Calculations on Ti4C2PSe (No. 187) with DFT (LDA) (remark: doubtful: it includes the strain energy of another functional's geometry) yield a formation energy per atom of -1.15 eV atom⁻¹.
Calculations on InAl3As2Sb2 (11-20) (No. 160) (10.6-Å-thick slab) with MS-PBEl yield an electron affinity (EA) of 4.16 eV.
Calculations on a (100) film of MnGe4Se5 (ca. 9 Å thick, outermost germanium exchanged for lead) with DFT-r2SCAN yield an ionization potential of 3.41 eV.
Calculations on Ni2Cu (C2/c) with HSEsol yield a calculated E_g of 0.00 eV.
With DFT-r2SCAN, we obtain for BeHgZnTe3 (No. 44) a formation energy per atom of -0.37 eV atom⁻¹.
With DFT-r2SCAN, we obtain for InGa2PAs2 (No. 8) a unit-cell parameter a of 13.46 Å, a cell parameter along the b axis of 4.043 Å and a cell length c of 5.755 Å.
With DFT-HSE06, we obtain for Hf3SiN (Cmcm) a calculated E_g of 0.00 eV.
With PET-OMat-S (machine-learned potential), we obtain for the point defect Sc_Ti in L12 TiPd3 (No. 221) (1-in-8 replacement) an energy of substitution of -1.03 eV.
With rMS-RPBEl, we obtain for V2W2B3C (No. 8) (remark: doubtful: it includes the strain energy of another functional's geometry) a formation energy referenced to the Amm2 phases of VWB2 and VWC2 of 114.1 meV atom⁻¹.
Calculations on a neutral Mo vacancy (site 3 of 3) in Nb6Mo5Al (C2/m) (24-atom cell) with optB88-vdW yield a density of states within about 0.4 eV of the Fermi energy of 0.742 states/eV per atom.
Calculations on TiRuO4 (001) (No. 14) (4.9-Å-thick slab) with DFT-r2SCAN yield a density of states within about 0.2 eV of the Fermi energy of 0.330 states/eV per atom.
With DFT (LDA), we obtain for the point defect S_O (next to 2 Al, 1 Mg and 1 Zn) in MgZnAl4O8 (No. 160) (1-in-16 replacement) (remark: doubtful: it includes the strain energy of another functional's geometry) an energy of substitution of 5.44 eV.
Calculations on the point defect In_i^× in Ca2AgIn8 (No. 123) (44-site supercell) with r2SCAN+D4 yield a density of states within about 0.4 eV of the Fermi energy of 0.380 states/eV per atom.
Calculations on Co2Al5 (P63/mmc) with vdW-DF (remark: doubtful: it includes the strain energy of another functional's geometry) yield a formation energy per atom of -0.43 eV atom⁻¹. In the lab, it shows a formation enthalpy of -294 kJ/mol, or -0.435 eV/atom (ε).
With DFT-HSE06, we obtain for Br substituting for S in RbAuZnS2 (C2/m) (1 in 12) (remark: doubtful: it includes the strain energy of another functional's geometry) an energy of substitution of 1.32 eV.
Calculations on the point defect Pd_Ni (site 3 of 3) in Pt6Ni5P (No. 71) (Pd doping level: 20%) with DFT-HSE06 yield a density of states within about 0.4 eV of the Fermi energy of 0.281 states/eV per atom, a spin polarisation near the Fermi level of -9.69 %, a M_tot per cell of 6.026 μ_B and a maximum site-projected spin moment of 1.405 μ_B.
Calculations on YRhPO (100) (No. 129) (11.7-Å-thick slab) with DFT-PBEsol yield a surface energy of 1.31 J m⁻².
Calculations on La4HF3Cl8 (Imm2) with SevenNet-0+D3(BJ) (machine-learned potential) yield a G_VRH of 14.06 GPa, a Hill-averaged Young's modulus of 36.20 GPa, a maximum zone-centre phonon frequency ω_max of the modelled cell of 1214 cm-1, a formation energy referenced to the P63/mmc phases of LaHCl2 and LaFCl2 of 4.123 meV atom⁻¹ and a Poisson's ratio (Hill) of 0.288.
Calculations on V substituting for Cr (next to 4 Cr and 4 Ti) in TiCr2Mn (F-43m) (1 in 16) with SevenNet-l3i5 (machine-learned potential) yield an energy of substitution of 0.14 eV.
Calculations on NaMnSi2O6 (C2/c) with optB88-vdW+U yield a maximum site-projected spin moment of 3.817 μ_B.
Calculations on the point defect Pb_Mo in MoFe2Al (No. 225) (1-in-8 replacement) with DFT (LDA) (remark: not the ground state) yield a density of states within about 0.4 eV of the Fermi energy of 0.966 states/eV per atom, a spin polarisation near the Fermi level of 26.60 %, a M_tot per cell of 5.156 μ_B and a maximum site-projected spin moment of 0.482 μ_B.
With DFT-HSE06, we obtain for K2AuI2Br3 (P1) a mean nearest-neighbour (NN) separation for bromine of 2.505 Å.
With DFT-r2SCAN, we obtain for Cs2CrF6 (110) (No. 225) (12.6-Å-thick slab) an electron affinity (EA) of 6.08 eV.
With DFT-HSE06, we obtain for the point defect Mg_Al (site 3 of 3) in InGa4Al3N8 (No. 8) (1-in-9 replacement) (remark: doubtful: it includes the strain energy of another functional's geometry) an energy of substitution of 3.76 eV.
With DFT-r2SCAN, we obtain for Co2B (No. 139) (remark: doubtful: the cells may be in different spin or electronic states, so their differences needn't come from the stated change) a B_0 of 244 GPa.
Calculations on ZrTiB4 (11-20) (No. 191) (9.3-Å-thick slab) with DFT-PBEsol yield a surface energy of 4.06 J m⁻².
With WC, we obtain for the point defect Pd_Li in trigonal LiNbO3 (1-in-14 replacement) (remark: doubtful: it includes the strain energy of another functional's geometry) an energy of substitution of 5.29 eV.
With DFT-PBEsol, we obtain for Co3Ag3Cu2 (No. 160) a formation energy per atom of 0.25 eV atom⁻¹.
With SOGGA11-X, we obtain for Mg5ZnS5Se (R3) (remark: doubtful: it includes the strain energy of another functional's geometry) a formation energy referenced to the R3 phases of Zn6S5Se and Mg6S5Se of 9.412 meV atom⁻¹.
With PBEsol+DMFT, we obtain for Ta2NbWCo8 (P3m1) a maximum long-time d-shell magnetic moment in the paramagnetic phase of 0.391 μ_B and a largest instantaneous d-shell magnetic moment of 1.746 μ_B.
Calculations on YNi2Cu (11-20) (No. 166) (8.1-Å-thick slab) with DFT-r2SCAN yield a surface energy of 1.71 J m⁻².
Calculations on HfSnPtS6 (No. 149) with r2SCAN+rVV10 yield a formation energy per atom of -0.93 eV atom⁻¹.